formula, space group, system, method, remark, result
F-for-O substitution in amorphous Ga-Zn oxide with 1 Ga to every 5 Zn, -, O site originally coordinated by two Ga at 1.82 and 1.84 Å and one Zn at 1.98 Å, DFT-HSE06, "a learned potential made the glass; not checked against measurements; one site in one model; the ion has left its site, so it's more like an interstitial near a neutral vacancy", charge-state transition level (+/-) under the CBM -0.16 eV
gaseous Zr(MeCp)2Me⁻, -, "singlet, anion of: methylbis(methylcyclopentadienyl)zirconium", ωB97X-D3(BJ), a ground state's spin is unsure, stockholder (Hirshfeld) charge on Zr 0.28 e; Hirshfeld charge on each methylcyclopentadienyl ligand -0.46 e; Hirshfeld charge on the CH₃ ligand -0.36 e
"SiH2CH3_ad → SiHCH3_ad + H_ad on δ-Ni2Si (100) (Ni-terminated, axes b < a < c)", -, -, r²SCAN+rVV10//rev-vdW-DF2, not checked against measurements, "surface reaction energy ΔE, each adsorbate in its own cell 0.42 eV"
CsCl-type NiAl(110) carrying a lone Ru adsorbate in every surface cell, -, 93 Å² surface supercell, DFT-r2SCAN, -, "average Al-Ru bonding distance, added atoms to substrate atoms 2.44 Å; average Ni-Ru bonding distance, added atoms to substrate atoms 2.30 Å"
amorphous SiO2 with 4.1 OH per nm², -, "reaction [C4H9O3P]H* + HfI4 → [C4H9O3P]HfI3* + HI at a full inhibitor layer of butylphosphonic acid (bound by BuPO3H2 + OH* → PC4H10O3* + H2O; 3.4 per nm²), 1.45 nm² cell, gas at 10 Pa", transition-state theory on r²SCAN+rVV10, not checked against measurements; a chelated product may be lower; one patch of a glass that a learned potential made; the slab has a lower form; with estimated vibrations, "log10 of the net rate per site in s⁻¹ at 150 °C, ignoring competing reactions 4.0; log10 of the net rate per site in s⁻¹ at 250 °C, ignoring competing reactions 3.9; log10 of the net rate per site in s⁻¹ at 350 °C, ignoring competing reactions 3.9"
a free-standing (010) film of 10 cation layers cut from β (C2/m) Ga2O3, -, "indexed on a 12.2 × 3.0 × 5.8 Å cell, at -2% biaxial strain, bare", r²SCAN+rVV10, not checked against measurements, "surface energy γ (mean of both faces, relative to the equally strained crystal) 2.0 J/m2; energy relative to the bulk β (C2/m) phase without strain 437.9 meV per cation; energy of the equally strained crystal that it was cut from relative to the bulk β (C2/m) phase without strain 23.4 meV per cation; absolute vacuum-level difference between the two surfaces 0.00 eV"
amorphous 1:3:6 indium-gallium-zinc oxide, -, "Zn atom (bonded to 4 O; 2.89 Å from the defect) at interstitial H (charge -1; as a hydroxyl; nearest metals Zn at 2.3 Å, Zn at 2.4 Å, Ga at 2.4 Å, Zn at 2.7 Å and Zn at 2.9 Å)", DFT-r2SCAN, "not checked against measurements; a learned potential made the glass; metals trap two of the electrons, and in HSE06 such forms are almost never as stable as charge +1; without the cell's charged background, about 0.2 eV higher per unit of positive charge; with the core hole its sign may differ", initial-state chemical shift of the Zn 1s binding energy from its mean in the defect-free film 0.01 eV; initial-state Zn 1s core-level binding energy shift relative to the same atom in the defect-free structure 0.01 eV
single SnS2 sheet on a polar monolayer Ga2S3 substrate of the α-In2Se3 structure type, -, "1x1 on 1x1, misfit strain in the polar layer, difference between its polarization states, P toward SnS2 minus P away", rev-vdW-DF2, not checked against measurements, change in total energy per unit area 0.81 meV/Å²; change in the vacuum electrostatic potential offset V_top − V_bottom 2.635 V; change in the valence band discontinuity ΔEv (SnS2 minus polar layer) -1.315 eV; CBO change (SnS2 minus polar layer) -1.504 eV; relative electrostatic potential shift ΔV_avg (SnS2 atomic-site average minus polar-layer atomic-site average) 1.274 V
HfZrO4, P-1, "interstitial Fe, an ordered alloy", DFT-HSE06, a lower state may be missing; less sure for a partly filled d or f shell; the host's gap may be too narrow; this method missed its lab check, charge-state transition level (3+/2+) referenced to the VBM 1.88 eV; charge-state transition level (3+/2+) under the CBM 3.57 eV; charge-state transition level (2+/+) referenced to the VBM 3.43 eV; charge-state transition level (2+/+) under the CBM 2.02 eV; charge-state transition level (+/0) referenced to the VBM 4.61 eV; charge-state transition level (+/0) under the CBM 0.84 eV
4H-carborundum, #186, "vacancy–N complex (VC–NC), 4H polytype, charge 0, spin 1/2, on the hexagonal site of C and the quasi-cubic site of C, about Cs symmetry, nucleus: C with 4 Si at 1.87 to 1.90 Å, 1.88 Å from the atom with the most spin, mean of 2 alike", PBEsol on HSE06 geometries, -, carbon-13 contact hyperfine coupling 17.2 MHz; axial component b of the carbon-13 hyperfine tensor (A∥ = a + 2b) 7.22 MHz; local spin population from Voronoi analysis 0.068 electrons
non-crystalline HfO2 with 6.7 surface OH groups per square nanometer, -, "reaction O-[C4H12NSi]* + Hf(NEtMe)4 → O-Hf(NEtMe)3* + [C4H12NSi]NEtMe (Hf(NEtMe)4 = tetrakis(ethylmethylamido)hafnium) at a full inhibitor layer of bis(dimethylamino)dimethylsilane (bound by SiMe2(NMe2)2 + H* → SiC4H12N* + C2H7N; 1.7 per nm²), less one molecule per cell,, at a gas pressure of 10 Pa, in a 1.19 nm² simulation cell", transition-state theory on ωB97M-V//r²SCAN+rVV10, "not checked against measurements; crowded by its periodic images; from a constrained structure, not a true saddle; one patch of a glass that a learned potential made; with estimated vibrations", "log10 of the net rate per site in s⁻¹ at 150 °C, ignoring competing reactions -5.5; log10 of the net rate per site in s⁻¹ at 250 °C, ignoring competing reactions -4.4; log10 of the net rate per site in s⁻¹ at 350 °C, ignoring competing reactions -4.9"
"Si-doped t-HfO2 (P42/nmc, 6.25% Si on cation sites)", -, "fully relaxed, single Hf30Si2O64 SQS", DFT (LDA), "the same calculation in r2SCAN+rVV10 missed its lab check; the tetragonal cell is distorted, and is tetragonal only on average; the cell is held, and may deform if free; functionals disagree widely", "direction-averaged clamped-strain static permittivity 43.4; smallest principal static relative permittivity, strain-clamped 19.8; intermediate principal component of the static permittivity tensor (clamped) 46.4; ε_max^S (static, largest principal value) 64.2"
clean Si0.75Ge0.25(001)-2×1, -, "band of the Si-Si stretch of SiH2 bonded to two Si (mixed with the motion of the slab's own bonds; Si-Si stretch of SiH2 bonded to Si; one mode per cell) at the reacting site after the step Si2H6(g) → Si2H5* + H* (at the two atoms of one dimer (bare Si and bare Si)), cell area 2.4 nm²", rev-vdW-DF2, the product may have lower forms, mean bond length ⟨r⟩ of the stretching bonds 2.353 Å
gas-phase insertion WH2Cp2 + SiH2 → WH(SiH3)Cp2, -, -, PBE0-D3(BJ)//ωB97X-D3(BJ), the same calculation in ωB97M-V missed its lab check on activation energies, enthalpy barrier at 298 K with respect to the free reactants on the singlet potential energy surface -98.0 kJ/mol
"NH2/NH3-terminated AlN(0001), with NH2 on 3/4 and NH3 on 1/4 of the topmost Al atoms", -, "reaction N-H* + Hf(OiPr)4 → N-Hf(OiPr)3* + iPrOH (Hf(OiPr)4 = tetraisopropoxohafnium), 1.00 nm² supercell", r²SCAN+rVV10, this method missed its lab check on barriers; a lower path may exist; crowded by its periodic images; the polar slab has an unscreened field, "ETS − EIS, with the adsorbed state as initial state (IS) 0.93 eV; saddle-point energy relative to the isolated reactants -0.48 eV"
interstitial F at the coincidence interface of B20 CoSi(001) with O-terminated α-quartz SiO2(0001), -, "most stable interstitial site, one solute atom per 1.54 nm², matched at 8:7 surface cells, rotated by 0°, SiO2 strained by 2.9% and 1.8%", DFT-r2SCAN, "not checked against measurements; an idealized interface, with no sites tried inside the SiO2; the partner has distorted; may not be fully relaxed; the host has moments that may be an artifact; the interface was relaxed in a higher electronic state", energy of the segregated solute minus that of the solute at an interstitial site in bulk CoSi -6.18 eV